DFT results

formula & space group & method & result & observed \\
\hline
Li2S2O6·2H2O & Pnma & r²SCAN+rVV10 shifted to the HSE06 gap & refractive index at 589 nm (along a) 1.63; refractive index at 589 nm (along b) 1.65; refractive index at 589 nm (along c) 1.66 & Li2S2O6(H2O)2 (orthorhombic): refractive index = 1.5487 (at 589 nm, least principal value); Li2S2O6(H2O)2 (phase not stated): refractive index = 1.5487 (at 589 nm, least principal value, 298 K) \\
orthorhombic AuMnKS2 & Cmme, No. 67 & r²SCAN+rVV10 shifted to the HSE06 gap & refractive index at 589 nm (along a) 2.90; refractive index at 589 nm (along b) 2.46; refractive index at 589 nm (along c) 2.66 & - \\
monoclinic C5H5CoN2S2 & P2_1/c, No. 14 & r²SCAN+rVV10 shifted to the HSE06 gap & refractive index at 589 nm (at 21° from a) 1.98; refractive index at 589 nm (along b) 2.00; refractive index at 589 nm (at 36° from c) 2.58 & - \\
monoclinic ThTlSe2Cl & P2_1/m, No. 11 & r²SCAN+rVV10 shifted to the HSE06 gap & refractive index at 589 nm (nearly perpendicular to the ab plane) 2.41; refractive index at 589 nm (at 3° from a) 2.63; refractive index at 589 nm (along b) 2.73 & - \\
tetragonal NaRa4CuO10C2 & I-42m, No. 121 & r²SCAN shifted to the HSE06 gap & refractive index at 589 nm (across c) 1.96; refractive index at 589 nm (along c) 1.84 & - \\
rhombohedral PaTm3Tl3S8 & R-3m, No. 166 & r²SCAN+rVV10 shifted to the HSE06 gap & refractive index at 589 nm (across c) 2.62; refractive index at 589 nm (along c) 2.56 & - \\
C8H4Br2O2 & C2/c & r²SCAN+rVV10 shifted to the HSE06 gap & refractive index at 589 nm (along b) 1.63; refractive index at 589 nm (at 40° from a) 1.87; refractive index at 589 nm (at 14° from c) 2.02 & - \\
monoclinic FeAgSi2O6 & C2/c, No. 15 & r²SCAN+U shifted to the HSE06 gap & refractive index at 589 nm (at 15° from c) 1.87; refractive index at 589 nm (along b) 1.90; refractive index at 589 nm (at 32° from a) 1.91 & - \\
rhombohedral Ac3LaCs4S8 & R-3m, No. 166 & r²SCAN+rVV10 shifted to the HSE06 gap & refractive index at 589 nm (across c) 2.20; refractive index at 589 nm (along c) 2.12 & - \\
Tl2In2SnCl6 & C2/m & r²SCAN+rVV10 shifted to the HSE06 gap & refractive index at 589 nm (at 17° from c) 2.22; refractive index at 589 nm (at 31° from a) 2.25; refractive index at 589 nm (along b) 2.35 & - \\
monoclinic Bi2Rb2S3F2 & C2/m, No. 12 & r²SCAN+rVV10 shifted to the HSE06 gap & refractive index at 589 nm (at 14° from c) 2.28; refractive index at 589 nm (at 19° from a) 3.39; refractive index at 589 nm (along b) 3.47 & - \\
triclinic BaZn2B2O6 & P-1, No. 2 & r²SCAN shifted to the HSE06 gap & refractive index at 589 nm (at 44° from c) 1.65; refractive index at 589 nm (at 32° from b) 1.70; refractive index at 589 nm (at 57° from c) 1.73 & - \\